Calculated properties

SrAg5In (I-4m2)
functional: r²SCAN
cell volume per atom: 21 Å^3/atom

BaAg2SnS2Se2 (C2), +2% biaxial strain in the (001) plane
functional: PET-OMat-S+D3(BJ) (machine-learned potential)
cell volume per atom: 27 Å^3/atom

Hg2Zn3S3Se2 (R3m)
functional: r2SCAN+rVV10+SOC
cell volume per atom: 23 Å^3/atom

Sc5Al3N8 (Pmmm)
functional: PET-OMAD-S (machine-learned potential)
cell volume per atom: 10 Å^3/atom